Computed values

r²SCAN run on KNiP3O9 (space group R3) (remark: the magnetic order is undecided) finished: maximum local moment m_max = 1.71 Bohr magnetons, saturation magnetization = 0.11 T, min(E_non-FM) − EFM = 0.0 meV per magnetic atom
r2SCAN+U run on NaV4O5 (space group P1) finished: maximum local moment m_max = 2.18 Bohr magnetons, saturation magnetization = 0.00 T, min(E_non-FM) − EFM = -200 meV per magnetic atom